First-principles data

DSH predicts that monoclinic PtTeF2 (space group P2_1/m, no. 11) has a calculated band-gap energy of 2.24 eV.

PET-OMat-S (machine-learned potential) predicts that monoclinic Sn4AsI3Br2 (space group C2/m, no. 12) has an average volume per atom of 37.9 A^3/atom.

r2SCAN meta-GGA predicts that trigonal GaInPSb (space group P3m1, no. 156) (-3% (0001) biaxial strain) has a lattice parameter a of 4.098 Å, a unit-cell parameter c of 7.200 Å, a D_calc of 5.349 g cm⁻³, an avg. NN distance rNN of 2.530 Å, a shortest bond length from In to its first coordination sphere of 2.542 Å and a d_max from In to its first coordination shell of 2.710 Å.

PBEsol+D3 predicts that NaTe (space group P63/mmc) has an average DOS within approximately ±0.4 eV of the Fermi level of 0.423 states/eV per atom.